orthorhombic Mn2AsPO8 (Amm2)
functional: DFT (LDA)
remark: doubtful: it includes the strain energy of another functional's geometry
enthalpy of mixing ΔH_mix from the Cmcm end members MnPO4 and MnAsO4: 7.196 meV/atom